{"formula": "wurtzite AlN", "case": "P atom occupying an Al lattice site (P_Al), spin magnetic moments of 1 and 0 μB in charge states -1 and -2, respectively", "xc": "HISS + one-dimensional multiphonon theory with HSE06 coupling", "remark": "one charge is never the lowest (negative U); such values missed their lab check badly, and real capture can be far faster", "direct multiphonon capture cross-section at 300 K (electron capture at charge -1) [cm²]": 3e-18}
{"formula": "zinc-blende GaAs", "sg": "F-43m", "case": "Ta on Ga's site, net spin 0 μB at charge +2 and 1 μB at charge +1", "xc": "HISS + one-dimensional multiphonon theory with HSE06 coupling", "remark": "other routes probably dominate; such values missed their lab check badly, and real capture can be far faster", "direct multiphonon capture cross-section at 300 K (hole capture at charge +1) [cm²]": 6.4e-19}